{"compound": "platinum at the Σ5 (210)[001] symmetric tilt grain boundary in bcc molybdenum", "system": "one solute atom per 0.89 nm²", "method": "RPBE", "remark": "the same calculation in r2SCAN missed its lab check", "min E_seg vs. substitutional solute in bulk Mo (E_seg < 0: segregation favored) [eV]": -1.12}